Relaxed structures from a DFT study of the aqueous cleavage of the Ga-O bond of Ga(OH)2(H2O)-OIn(OH)2(H2O) (a cluster model of an oxide of In, Ga, Zn or Sn, such as IGZO or ITO) by oxalic acid; 3 further explicit waters

They can include metastable forms and fragments. Learned potentials proposed many of the starting structures.

An intermediate (2 C, 1 Ga, 16 H, 1 In and 14 O atoms, singlet), relaxed in B3LYP-D4 in a continuum of water:
34
pbc="F F F"
O -0.765 1.086 -1.394
In -0.522 -1.131 -1.487
O -0.479 -3.111 -2.056
O -1.025 -0.692 -3.665
O -0.212 -1.342 0.672
Ga -0.566 0.132 1.962
O -2.053 0.753 0.995
O -0.553 -0.888 3.5
O -0.756 1.818 3.262
O 0.946 3.141 1.728
C 1.327 2.19 1.029
O 1.025 0.953 1.206
C 2.219 2.45 -0.208
O 1.735 2.035 -1.309
O 3.299 3.038 -0.041
O -2.72 -1.039 -0.851
O 2.491 -1.855 0.454
O 1.655 -0.684 -1.819
H -1.249 1.276 -0.552
H -0.454 -3.668 -1.264
H -2.565 1.428 1.462
H -0.608 -1.301 -4.298
H -0.784 0.203 -3.959
H -0.396 -1.823 3.302
H -0.418 1.628 4.153
H -0.143 2.499 2.869
H -0.661 -2.154 0.956
H 0.129 1.534 -1.332
H -3.32 -0.692 -1.532
H -2.714 -0.365 -0.111
H 1.541 -1.754 0.706
H 2.636 -2.811 0.386
H 1.822 0.281 -1.689
H 2.139 -1.135 -1.073

The products' complex (2 C, 1 Ga, 16 H, 1 In and 14 O atoms, singlet), relaxed in B3LYP-D4 in a continuum of water:
34
pbc="F F F"
O 2.241 -2.83 1.238
In 0.997 -1.312 0.706
O 1.595 -0.035 -0.941
O 1.931 0.236 2.017
O -0.773 -0.979 1.915
Ga -2.139 1.34 -0.802
O -1.913 1.112 1.025
O -3.83 1.832 -1.33
O -1.661 -0.191 -1.726
O 0.599 4.301 -1.551
C 0.049 3.377 -0.951
O -0.981 2.745 -1.417
C 0.597 2.949 0.423
O 1.673 2.276 0.4
O -0.044 3.287 1.437
O 3.836 -0.921 -2.022
O -2.239 -3.148 1.048
O -0.378 -2.205 -0.777
H 2.026 -3.621 0.721
H 1.705 0.905 -0.638
H 1.494 0.324 2.88
H 1.861 1.133 1.564
H -1.461 1.88 1.421
H -4.143 2.611 -0.846
H 2.462 -0.328 -1.355
H -2.258 -0.383 -2.464
H -1.251 -0.131 1.568
H -1.402 -1.725 1.763
H 4.574 -0.905 -1.391
H 4.146 -0.398 -2.778
H -2.177 -4.004 1.501
H -3.18 -3.04 0.833
H -0.902 -1.432 -1.193
H -1.053 -2.722 -0.279

The reactants' complex (2 C, 1 Ga, 16 H, 1 In and 14 O atoms, singlet), relaxed in B3LYP-D4 in a continuum of water:
34
pbc="F F F"
O -0.705 -2.316 0.697
In -0.209 -0.209 1.259
O 0.344 1.663 1.982
O -2.411 0.163 1.03
O 0.09 0.214 -0.801
Ga 0.743 1.696 -1.716
O 0.162 3.318 -1.108
O 2.634 1.856 -1.204
O 0.73 1.369 -3.518
O -0.299 -1.671 -2.547
C -1.493 -1.979 -2.847
O -1.844 -2.774 -3.745
C -2.604 -1.291 -2.023
O -2.739 -1.691 -0.815
O -3.281 -0.4 -2.566
O 1.921 -0.998 1.381
O 2.857 1.563 1.333
O -0.548 -1.02 3.351
H 0.034 -2.754 0.243
H 0.17 1.729 2.933
H -2.928 0.007 1.838
H -2.753 -0.482 0.343
H -0.805 3.375 -1.106
H 3.224 1.223 -1.647
H 0.467 0.449 -3.681
H 2.797 1.77 -0.197
H -0.073 -0.562 -1.431
H -1.457 -2.26 0.027
H 2.103 -1.534 2.17
H 2.516 -0.209 1.44
H 3.482 2.091 1.851
H 1.922 1.748 1.684
H -1.204 -1.737 3.398
H -0.844 -0.348 3.99
